DFT results

Au₂B [Pnnm], cell parameters taken from Pt₂B
functional: PET-OMAD-S (machine-learned potential)
remark: without LO-TO splitting
maximum zone-center phonon frequency (no LO-TO splitting): 631 cm^-1